First-principles data

PET-MAD-S 1.6 (machine-learned potential) run on Cs3AsO2S2 (Imm2) finished: V/N = 31.9 Å³ per atom
DFT (PBEsol) run on Co₄Si₄TaV₃ (Pm) finished: V/N = 12.0 Å³ per atom
HSE06 hybrid DFT run on AlC₄LiN₄ (P4̄3m) finished: CBM effective mass = 1.80 m_e
r2SCAN meta-GGA run on CuSb₂U (P4/nmm) finished: near-Fermi-level density of states (DOS, window half-width ≈ 0.2 eV) = 0.876 states/eV per atom, spin polarization around the Fermi energy = 81.80 %, maximum site-projected spin moment = 2.461 μ_B
mBEEF run on zinc-blende HgSe, +3% shear strain between [001] and [110] finished: strain-induced change in total energy = 1.988 meV atom⁻¹, shearing stress = 0.720 GPa
r2SCAN meta-GGA run on Sn4GeS4Se6 (P3m1) (remark: doubtful: the gap is so narrow that the bands may be inverted) finished: CBM effective mass = 0.53 m_e
r2SCAN+D3(BJ) run on CuAgIrBr6 (R3), -1.2% biaxial strain in the (0001) plane finished: unit-cell parameter a = 6.538 Å, c-axis length = 18.07 Å, density = 6.278 g cm⁻³, mean distance to the closest neighbouring atom = 2.533 Å, smallest first-neighbour distance of copper = 2.599 Å, longest Cu–neighbour distance in the first coordination sphere = 2.609 Å
r2SCAN meta-GGA run on AlCo₃Nb₂ (P4/mmm), +3% biaxial strain in the (110) plane finished: ε⊥ (normal to the (110) plane) = -3.428 %